DFT results

When Ag6InAu (P4/mmm) is calculated with PET-OMat-S (machine-learned potential), the enthalpy of mixing ΔH<sub>mix</sub> from the Pm-3m end members Ag<sub>3</sub>In and Ag<sub>3</sub>Au is -10.89 meV/atom.